Ga6Sr5O14 (Cmc21, no. 36)
functional: r2SCAN
magnetic moment: 0.0 μ_B/atom

VW4Mo4 (Fmmm)
functional: r2SCAN
magnetic moment: 0.0 μ_B/atom

SrCrReO6 (P312)
functional: HSE06
calculated bandgap: 2.4 eV

GaMnRh2 (Fm-3m, no. 225)
functional: r2SCAN
rigidity modulus: 95 GPa
elastic modulus: 246 GPa

ErSrF5 (P21/c, no. 14)
functional: r2SCAN+rVV10
remark: 4f levels left out
calculated bandgap: 8.1 eV

AlSb2Se2Cl4(001) (P-1, no. 2), slab: large
functional: r2SCAN+rVV10
ΔE_ads(CO) with the XC functional of this run: -0.19 eV

NiTlS (I41/a, no. 88)
functional: r2SCAN+rVV10
bulk elastic modulus: 43 GPa

Al2GaN3(313) (Cm, no. 8)
functional: r2SCAN
surface formation energy: 2.3 J/m²

NaBS2(0001) (R-3c, no. 167)
functional: r2SCAN
surface formation energy: 0.2 J/m²

Ga4La3Ge4(110) (P2/m, no. 10)
functional: r2SCAN+rVV10
E_vac − E_F: 3.6 eV

CuPd2Th3 (P21/m, no. 11)
functional: r2SCAN
ΔH_f: -0.5 eV atom⁻¹

Nb3Sc2Si3(110) (Cmcm, no. 63)
functional: r2SCAN
surface formation energy: 2.0 J/m²

Zr3Y2Ge4(100) (Pnma, no. 62)
functional: r2SCAN+rVV10
surface formation energy: 1.7 J/m²

Pd2AgBi (Fm-3m)
functional: r2SCAN
ΔH_f: -0.2 eV atom⁻¹

Zr5BN4 (I4/m, no. 87)
functional: r2SCAN
ρ_calc: 6.92 g cm⁻³
energy relative to competing phases: 20 meV/atom
cohesive energy (E_coh): 7.09 eV atom⁻¹
DOS at E_F: 0.26 per eV per atom

Ta2Cr2O11 (R-3m, no. 166)
functional: r2SCAN+rVV10
mean atomic volume: 14 Å3/atom